Simulation summary

| Formula | Space group | System | Theory | Remark | Result |
|---|---|---|---|---|---|
| LuSi2NbO8 | I-4m2, No. 119 | - | MACE-MPA-0 (machine-learned potential) | without LO-TO splitting | top zone-centre optical mode 1000 cm-1 |
| ordered Nb0.8Ta0.2N | I4/mmm, No. 139 | - | PET-OMat-S (machine-learned potential) | - | Voigt–Reuss–Hill shear modulus 87.27 GPa; VRH Young's modulus 237.9 GPa; C11 444.2 GPa; C12 327.9 GPa; C13 145.8 GPa; C33 489.6 GPa |
| TaSi2CGe2 | P3m1, No. 156 | - | r2SCAN | - | formation energy per atom 0.28 eV atom⁻¹ |
| Ta2VMn | P2/m, No. 10 | - | vdW-DF-cx | without LO-TO splitting | top zone-centre optical mode 270 cm-1 |
| AuIn3Sn4 | C2/m | - | PBEsol | doubtful: it relaxed to a cell whose proportions differ from the given one's by over 8% | formation energy per atom 0.03 eV atom⁻¹ |
| ordered Sn0.5Si0.5O2 | R-3m, No. 166 | at 2 GPa | r2SCAN | - | atomic volume 21.9 A^3/atom |
| ZrTaNb4N6 | C2/m | +2% biaxial strain in the (100) plane | vdW-DF2 | - | density of states N(E) averaged over approximately EF ± 0.4 eV 0.327 states/eV per atom |
| Sr2ZrPbO6 | P4/mmm, No. 123 | - | PBE | - | ρ 6.285 g/cc; mean nearest-neighbour distance 2.268 Å; cell length a 4.230 Å; lattice parameter c 8.413 Å; mean distance d_avg of the 6 nearest atoms from the Pb site 2.126 Å |
| GaAl5PAs5 | Cm, No. 8 | - | MACE-MPA-0 (machine-learned potential) | - | atomic volume 22.9 A^3/atom |
| CuZn2GaS4 | I-42m, No. 121 | uniaxial [001] strain of +2%, laterally clamped | PET-MAD-S 1.6+D3(BJ) (machine-learned potential) | - | E_strain 2.436 meV atom⁻¹; σ_uniaxial (tensile > 0) 2.054 GPa |
| ordered WS0.75Se1.25 | Cm, No. 8 | ε_[010] = -1.5%, uniaxial | PBE+D3(BJ) | - | cell length a 25.77 Å; b lattice parameter 3.182 Å; lattice parameter c 5.604 Å; ρ 9.067 g/cc; mean nearest-neighbour distance 2.455 Å; shortest center-to-vertex distance in the Se coordination polyhedron 2.519 Å |
| In3GaPSb2As | Pmm2, No. 25 | uniaxial [001] strain of -3%, laterally clamped | PET-OMat-S (machine-learned potential) | - | lowest zone-center optical phonon frequency (negative if imaginary) 42.78 cm-1 |